With DFT (r2SCAN), we obtain for Hf on Al's site next to Y on Al's site in wurtzite AlN (P63mc) (in its lowest form at each charge) (remark: not checked against measurements) a lowest principal value of the elastic dipole (positive if it expands the crystal) (charge -1, Fermi level at the valence band top) of 15.5 eV, a middle principal value of the elastic dipole (positive if it expands the crystal) (charge -1, Fermi level at the valence band top) of 38.3 eV and a highest principal value of the elastic dipole (positive if it expands the crystal) (charge -1, Fermi level at the valence band top) of 38.6 eV. With DFT (r2SCAN), we obtain for Y substituting for Hf neighboring B substituting for Si (Y_Hf–B_Si) in HfSiO4 (I4_1/amd) (ground-state configuration in each charge state) (remark: the supercell may bias an open shell's anisotropy; not checked against measurements) a lowest principal value of the elastic dipole (positive if it expands the crystal) (charge -1, Fermi level at the valence band top) of 3.5 eV, a middle principal value of the elastic dipole (positive if it expands the crystal) (charge -1, Fermi level at the valence band top) of 4.2 eV and a highest principal value of the elastic dipole (positive if it expands the crystal) (charge -1, Fermi level at the valence band top) of 4.4 eV.